Simulation summary

* BaYCuS3 [Cmcm], +3.38% shear strain between [001] and [010]: PBEsol frequency of the lowest Γ-point optical mode (negative values denote imaginary frequencies) 63.57 cm-1
* rhombohedral CdCaPH [R-3m]: r²SCAN volume per atom 19 Å³/atom
* hexagonal PdPtLa2P2 [P-6m2]: HSE06 average DOS within approximately ±0.2 eV of the Fermi level 0.195 states/eV per atom
* trigonal SnGe4Pb7 [P3m1]: LDA volume per atom 26 Å³/atom
* MgCd2S3 [P-3m1], +4.5% biaxial strain in the (0001) plane: PBEsol (remark: without LO-TO splitting) highest optical phonon frequency at Γ 285 cm-1
* tetragonal InTi2LuC [P4/mmm]: SOGGA volume per atom 17 Å³/atom
* orthorhombic GaSc4As5 [Imm2]: OFR2 volume per atom 27 Å³/atom
* rhombohedral AuBa2N [R-3m]: HSE06 volume per atom 29 Å³/atom